Calculated properties

ScZrTaO$_6$ (space group P4$_2$nm) by DFT (r2SCAN) -> electrons per atom (filled shells, O 2p) 4.9, band centre from the valence band top (filled shells, O 2p) -2.44 eV
Pt6Cu5In (space group P2/m) by DFT (r2SCAN) -> electrons per atom (filled shells, Pt 5d) 9.1, band centre from the Fermi level (filled shells, Pt 5d) -3.00 eV, electrons per atom (filled shells, Cu 3d) 9.7, band centre from the Fermi level (filled shells, Cu 3d) -2.30 eV, electrons per atom (filled shells, In 5s) 1.1, band centre from the Fermi level (filled shells, In 5s) -6.91 eV
ScTi$_5$Co$_6$ (space group Immm) by DFT (r2SCAN) -> electrons per atom (filled shells, Sc 3d) 2.1, band centre from the Fermi level (filled shells, Sc 3d) -2.33 eV, electrons per atom (filled shells, Ti 3d) 2.9, band centre from the Fermi level (filled shells, Ti 3d) -2.32 eV, electrons per atom (filled shells, Co 3d) 7.8, band centre from the Fermi level (filled shells, Co 3d) -2.55 eV
Sr2Ag3Au (space group Cm) by DFT (r2SCAN) -> electrons per atom (filled shells, Ag 4d) 9.9, band centre from the Fermi level (filled shells, Ag 4d) -4.95 eV, electrons per atom (filled shells, Au 5d) 9.8, band centre from the Fermi level (filled shells, Au 5d) -4.49 eV
Sr8Ca2La (space group C2/m) by DFT (r2SCAN) -> electrons per atom (filled shells, La 5d) 2.9, band centre from the Fermi level (filled shells, La 5d) -0.61 eV, electrons per atom (filled shells, La 4f) 0.030
Ba$_2$Zn$_2$Ga (space group C2/m) by DFT (r2SCAN) -> electrons per atom (filled shells, Ga 4p) 3.4, band centre from the Fermi level (filled shells, Ga 4p) -1.57 eV
La$_3$IrAl$_3$Sn$_2$ (space group P-62m) by DFT (r2SCAN) -> electrons per atom (filled shells, La 5d) 2.2, band centre from the Fermi level (filled shells, La 5d) -2.37 eV, electrons per atom (filled shells, La 4f) 0.2, band centre from the Fermi level (filled shells, La 4f) -1.88 eV, electrons per atom (filled shells, Ir 5d) 7.9, band centre from the Fermi level (filled shells, Ir 5d) -2.90 eV
Sc4PdAu2Zn (space group R-3m) by DFT (r2SCAN) -> electrons per atom (filled shells, Sc 3d) 1.9, band centre from the Fermi level (filled shells, Sc 3d) -2.21 eV, electrons per atom (filled shells, Pd 4d) 9.3, band centre from the Fermi level (filled shells, Pd 4d) -3.50 eV, electrons per atom (filled shells, Au 5d) 9.6, band centre from the Fermi level (filled shells, Au 5d) -5.35 eV
La$_3$Ni$_2$Ir$_7$ (space group R-3m) by DFT (r2SCAN) -> electrons per atom (filled shells, La 5d) 2.3, band centre from the Fermi level (filled shells, La 5d) -3.02 eV, electrons per atom (filled shells, La 4f) 0.3, band centre from the Fermi level (filled shells, La 4f) -1.92 eV, electrons per atom (filled shells, Ni 3d) 8.8, band centre from the Fermi level (filled shells, Ni 3d) -1.86 eV
DyPdAs (space group Pnma) by DFT (r2SCAN) -> electrons per atom (filled shells, Dy 5d) 2.1, electrons per atom (filled shells, Pd 4d) 9.3, band centre from the Fermi level (filled shells, Pd 4d) -3.53 eV, electrons per atom (filled shells, As 4s) 1.5, band centre from the Fermi level (filled shells, As 4s) -11.94 eV, electrons per atom (filled shells, As 4p) 3.8
RbCrP$_2$Se$_2$S$_5$ (space group C2) by r2SCAN+rVV10 -> electrons per atom (filled shells, Rb 4p) 6.0, band centre from the valence band top (filled shells, Rb 4p) -10.36 eV, electrons per atom (filled shells, Cr 3d) 4.7, band centre from the valence band top (filled shells, Cr 3d) -1.85 eV, electrons per atom (filled shells, P 3p) 2.9, electrons per atom (filled shells, Se 4p) 4.5
La4AuAsS2 (space group P2/m) by r2SCAN+rVV10 -> electrons per atom (filled shells, La 5d) 2.1, band centre from the Fermi level (filled shells, La 5d) -2.69 eV, electrons per atom (filled shells, La 4f) 0.2, band centre from the Fermi level (filled shells, La 4f) -2.66 eV, electrons per atom (filled shells, Au 5d) 9.5, band centre from the Fermi level (filled shells, Au 5d) -5.21 eV
TiF$_3$ (space group Cmmm) by r2SCAN+U -> electrons per atom (filled shells, Ti 3d) 1.9, band centre from the valence band top (filled shells, Ti 3d) -3.75 eV, electrons per atom (filled shells, F 2p) 5.6, band centre from the valence band top (filled shells, F 2p) -5.95 eV
Rb$_3$LaAc$_2$O$_6$ (space group C2/m) by DFT (r2SCAN) -> electrons per atom (filled shells, Ac 6d) 1.2, band centre from the valence band top (filled shells, Ac 6d) -1.43 eV, electrons per atom (filled shells, Ac 5f) 0.5, band centre from the valence band top (filled shells, Ac 5f) -0.93 eV, electrons per atom (filled shells, O 2p) 4.9, band centre from the valence band top (filled shells, O 2p) -0.98 eV
K$_4$AgCl$_6$ (space group P4/mnc) by r2SCAN+rVV10 -> electrons per atom (filled shells, K 3p) 6.0, band centre from the valence band top (filled shells, K 3p) -11.95 eV, electrons per atom (filled shells, Ag 4d) 9.5, band centre from the valence band top (filled shells, Ag 4d) -3.15 eV, electrons per atom (filled shells, Cl 3p) 5.7, band centre from the valence band top (filled shells, Cl 3p) -1.74 eV
RbCuBr$_3$ (space group I4/mmm) by r2SCAN+U+rVV10 -> electrons per atom (filled shells, Rb 4p) 6.0, band centre from the Fermi level (filled shells, Rb 4p) -9.77 eV, electrons per atom (filled shells, Cu 3d) 9.6, band centre from the Fermi level (filled shells, Cu 3d) -3.19 eV, electrons per atom (filled shells, Br 4p) 5.5, band centre from the Fermi level (filled shells, Br 4p) -2.12 eV
LaRh$_2$P$_2$ (space group P4/nmm) by DFT (r2SCAN) -> electrons per atom (filled shells, P 3p) 3.5, band centre from the Fermi level (filled shells, P 3p) -4.44 eV
ScMn4Si2 (space group P42/mnm) by DFT (r2SCAN) -> electrons per atom (filled shells, Sc 3d) 1.9, band centre from the Fermi level (filled shells, Sc 3d) -1.93 eV, electrons per atom (filled shells, Mn 3d) 5.8, band centre from the Fermi level (filled shells, Mn 3d) -2.70 eV, electrons per atom (filled shells, Si 3p) 3.4, band centre from the Fermi level (filled shells, Si 3p) -3.37 eV
La$_6$CoGa$_3$ (space group P2$_1$/c) by DFT (r2SCAN) -> electrons per atom (filled shells, La 5d) 2.2, band centre from the Fermi level (filled shells, La 5d) -1.47 eV, electrons per atom (filled shells, La 4f) 0.2, band centre from the Fermi level (filled shells, La 4f) -0.92 eV, electrons per atom (filled shells, Co 3d) 7.9, band centre from the Fermi level (filled shells, Co 3d) -1.44 eV
SrTiIr (space group P4/nmm) by DFT (r2SCAN) -> electrons per atom (filled shells, Ti 3d) 2.8, band centre from the Fermi level (filled shells, Ti 3d) -2.59 eV, electrons per atom (filled shells, Ir 5d) 8.2, band centre from the Fermi level (filled shells, Ir 5d) -3.11 eV
Ba$_2$IrGa$_7$ (space group P-4m2) by DFT (r2SCAN) -> electrons per atom (filled shells, Ba 5p) 5.9, band centre from the Fermi level (filled shells, Ba 5p) -13.50 eV, electrons per atom (filled shells, Ir 5d) 8.3, band centre from the Fermi level (filled shells, Ir 5d) -2.17 eV, electrons per atom (filled shells, Ga 4s) 1.1, band centre from the Fermi level (filled shells, Ga 4s) -6.50 eV
C$_{32}$H$_{22}$Cd$_2$N$_6$O$_{14}$ (space group P-1) by r2SCAN+rVV10 -> electrons per atom (filled shells, Cd 4d) 10, band centre from the valence band top (filled shells, Cd 4d) -5.91 eV, electrons per atom (filled shells, C 2p) 2.6, band centre from the valence band top (filled shells, C 2p) -4.99 eV, electrons per atom (filled shells, O 2p) 4.6, band centre from the valence band top (filled shells, O 2p) -2.94 eV
ZrCuIn (space group Cmcm) by DFT (r2SCAN) -> electrons per atom (filled shells, Zr 4d) 3.3, band centre from the Fermi level (filled shells, Zr 4d) -2.19 eV, electrons per atom (filled shells, Cu 3d) 9.7, band centre from the Fermi level (filled shells, Cu 3d) -3.72 eV, electrons per atom (filled shells, In 5s) 1.1, band centre from the Fermi level (filled shells, In 5s) -6.60 eV
La$_2$AgAl$_4$Ge$_3$ (space group P-4m2) by DFT (r2SCAN) -> electrons per atom (filled shells, Al 3p) 2.0, band centre from the Fermi level (filled shells, Al 3p) -4.27 eV, electrons per atom (filled shells, Ge 4s) 1.3, band centre from the Fermi level (filled shells, Ge 4s) -9.16 eV, electrons per atom (filled shells, Ge 4p) 2.9, band centre from the Fermi level (filled shells, Ge 4p) -3.97 eV
BaSrIn$_6$ (space group P-6m2) by DFT (r2SCAN) -> electrons per atom (filled shells, Ba 5p) 5.9, band centre from the Fermi level (filled shells, Ba 5p) -13.58 eV, electrons per atom (filled shells, In 5s) 1.3, band centre from the Fermi level (filled shells, In 5s) -4.78 eV, electrons per atom (filled shells, In 5p) 2.1, band centre from the Fermi level (filled shells, In 5p) -2.39 eV
C4H16Cl4N2O2Pd (space group P21/c) by r2SCAN+rVV10 -> electrons per atom (filled shells, N 2p) 3.6, band centre from the valence band top (filled shells, N 2p) -7.70 eV, electrons per atom (filled shells, H 1s) 0.5, band centre from the valence band top (filled shells, H 1s) -6.38 eV, electrons per atom (filled shells, Pd 4d) 8.8, band centre from the valence band top (filled shells, Pd 4d) -1.41 eV
RbScGeBr$_6$ (space group P312) by r2SCAN+rVV10 -> electrons per atom (filled shells, Rb 4p) 6.0, band centre from the valence band top (filled shells, Rb 4p) -9.77 eV, electrons per atom (filled shells, Sc 3d) 1.5, electrons per atom (filled shells, Ge 4s) 2.0, band centre from the valence band top (filled shells, Ge 4s) -5.79 eV, electrons per atom (filled shells, Ge 4p) 1.6
Ni4Pt2Ga (space group P1) by DFT (r2SCAN) -> electrons per atom (filled shells, Ni 3d) 8.8, band centre from the Fermi level (filled shells, Ni 3d) -2.00 eV, electrons per atom (filled shells, Pt 5d) 9.0, band centre from the Fermi level (filled shells, Pt 5d) -3.87 eV, electrons per atom (filled shells, Ga 4s) 1.2, band centre from the Fermi level (filled shells, Ga 4s) -7.83 eV
Sr$_2$RhCu$_3$As$_4$ (space group P-4m2) by DFT (r2SCAN) -> electrons per atom (filled shells, Rh 4d) 8.5, band centre from the Fermi level (filled shells, Rh 4d) -2.40 eV, electrons per atom (filled shells, Cu 3d) 9.7, band centre from the Fermi level (filled shells, Cu 3d) -3.40 eV, electrons per atom (filled shells, As 4s) 1.7, band centre from the Fermi level (filled shells, As 4s) -11.41 eV
Y$_2$AgAu$_3$Zn$_4$ (space group P-4m2) by DFT (r2SCAN) -> electrons per atom (filled shells, Zn 3d) 10, band centre from the Fermi level (filled shells, Zn 3d) -7.57 eV
Mg$_3$NiIr$_2$In$_3$ (space group P-62m) by DFT (r2SCAN) -> electrons per atom (filled shells, Ni 3d) 9.0, band centre from the Fermi level (filled shells, Ni 3d) -1.69 eV, electrons per atom (filled shells, Ir 5d) 8.5, band centre from the Fermi level (filled shells, Ir 5d) -2.15 eV, electrons per atom (filled shells, In 5s) 1.3, band centre from the Fermi level (filled shells, In 5s) -6.00 eV
KCu$_4$(PO$_4$)$_3$ (space group P-1) by r2SCAN+U -> electrons per atom (filled shells, O 2p) 5.1, band centre from the valence band top (filled shells, O 2p) -3.13 eV